First-principles data

YMg2Au2 (space group P2_1/m, #11) by r2SCAN -> DOS(EF) (with SOC) 0.41 per eV per atom
CaTaIr (space group P4/nmm, #129) by r2SCAN -> DOS(EF) (with SOC) 0.70 per eV per atom, cohesion energy calculated with SO coupling 5.83 eV/atom
La4Ir2Zn (space group Cm, #8) by r2SCAN -> DOS(EF) (with SOC) 0.74 per eV per atom, cohesion energy calculated with SO coupling 4.82 eV/atom
Pd6Ag5Bi (space group Immm, #71) by r2SCAN -> DOS(EF) (with SOC) 0.29 per eV per atom
Ir2MoGa (space group P4/mmm, #123) by r2SCAN -> DOS(EF) (with SOC) 0.33 per eV per atom
Ag4Au3Ga2 (space group C2/m) by r2SCAN -> DOS(EF) (with SOC) 0.25 per eV per atom
HfRhPdGa (space group I-4m2, #119) by r2SCAN -> DOS(EF) (with SOC) 0.13 per eV per atom
V2AuN (space group R-3m) by r2SCAN -> DOS(EF) (with SOC) 0.41 per eV per atom
Nb4AlSb2 (space group I4/mcm, #140) by r2SCAN -> DOS(EF) (with SOC) 0.30 per eV per atom
SrPt2In (space group R-3m) by r2SCAN -> DOS(EF) (with SOC) 0.37 per eV per atom
AlTa6C3S6 (space group C2/m, #12) by r2SCAN -> DOS(EF) (with SOC) 0.25 per eV per atom, cohesion energy calculated with SO coupling 6.59 eV/atom
Y2Te2Se (space group Ibam, #72) by r²SCAN+rVV10 -> DOS(EF) (with SOC) 0.007 per eV per atom
NpBi (space group Fm-3m, #225) by r²SCAN+rVV10 -> DOS(EF) (with SOC) 0.16 per eV per atom
Mg2Pt3Al (space group Cmmm) by r2SCAN -> DOS(EF) (with SOC) 0.19 per eV per atom, cohesion energy calculated with SO coupling 4.70 eV/atom
Y2Pt9Al (space group Cmmm) by r2SCAN -> DOS(EF) (with SOC) 0.52 per eV per atom, cohesion energy calculated with SO coupling 5.72 eV/atom
Hf4Ga2CN (space group P-3m1, #164) by r2SCAN -> DOS(EF) (with SOC) 0.33 per eV per atom
Na3Pt9B5 (space group Cmcm) by r2SCAN -> DOS(EF) (with SOC) 0.13 per eV per atom, cohesion energy calculated with SO coupling 5.19 eV/atom
TiCu4Au (space group F-43m, #216) by r2SCAN -> DOS(EF) (with SOC) 0.76 per eV per atom
Ti2VPt (space group Ama2) by r2SCAN -> DOS(EF) (with SOC) 0.82 per eV per atom, cohesion energy calculated with SO coupling 5.42 eV/atom
SrCaSn2As2 (space group P4mm, #99) by r²SCAN+rVV10 -> DOS(EF) (with SOC) 0.26 per eV per atom
Sr2Ir2In (space group C2/c) by r2SCAN -> DOS(EF) (with SOC) 0.63 per eV per atom
Au3Sb2 (space group R-3m, #166) by r2SCAN -> DOS(EF) (with SOC) 0.43 per eV per atom
PdPt4Zn5 (space group P4/mmm, #123) by r2SCAN -> DOS(EF) (with SOC) 0.20 per eV per atom
Ce2Ir3Si5 (space group Ibam, #72) by r2SCAN -> DOS(EF) (with SOC) 0.58 per eV per atom
AgMgTe2 (space group Amm2, #38) by r²SCAN+rVV10 -> DOS(EF) (with SOC) 0.35 per eV per atom
IrZn7 (space group Fm-3m, #225) by r2SCAN -> DOS(EF) (with SOC) 0.32 per eV per atom, cohesion energy calculated with SO coupling 2.20 eV/atom
CaAuZnSi2 (space group I-4m2) by r2SCAN -> DOS(EF) (with SOC) 0.20 per eV per atom
Ba4Au3Ge (space group Pmm2, #25) by r2SCAN -> DOS(EF) (with SOC) 0.62 per eV per atom
HfNbSi2P2 (space group P4mm) by r2SCAN -> DOS(EF) (with SOC) 0.23 per eV per atom, cohesion energy calculated with SO coupling 5.51 eV/atom
AgAu2Zn (space group Imm2, #44) by r2SCAN -> DOS(EF) (with SOC) 0.29 per eV per atom
A15 Zr3Au (space group Pm-3n, #223) by r2SCAN -> DOS(EF) (with SOC) 0.91 per eV per atom
LaPtAl2Ge (space group I4mm, #107) by r2SCAN -> DOS(EF) (with SOC) 0.26 per eV per atom